DFT (r2SCAN) run on Mo6OsGe (space group Pm-3) finished: mass per unit volume = 11.42 g/cm^3, decomposition energy ΔE_d (compound minus competing phases) = 38 meV per atom, crystal binding energy relative to isolated atoms = 5.75 eV atom⁻¹, total DOS at the Fermi energy = 0.95 per eV per atom
DFT (r2SCAN) run on ScZrNb13 (space group I4mm) (remark: the magnetic order is undecided) finished: largest atomic magnetic moment = 0.18 μ_B, magnetization = 0.02 T, absolute DOS spin polarization at E_F = 2 %, energy of the lowest non-ferromagnetic order relative to the ferromagnetic state = 1 meV per magnetic atom
hybrid DFT (HSE06) run on SiNOF5 (space group P1) finished: calculated minimum direct band gap = 4.89 eV
r2SCAN+rVV10 run on CdCuBS3 (space group Cc) finished: calculated minimum direct band gap = 2.02 eV